SiO₂ (amorphous, surface OH: 4.1 nm⁻²), band of the Si-O stretch of OH bonded to Si (mixed with the motion of the slab's own bonds; one mode per cell) at the reacting site before the step O-H* + O-Hf(OMe)3* → (O)2Hf(OMe)2* + MeOH (earlier: Hf(OMe)4 monomer binds at O-H and loses OMe as MeOH), cell area 1.5 nm² by r²SCAN+rVV10 (remark: one small patch, and a learned potential made the glass) -> mean length of the stretching bonds 1.613 Å, Cartesian force constant between the bond's two atoms (along the bond) 28.3 eV/Å², share of the named motion in the band 55 %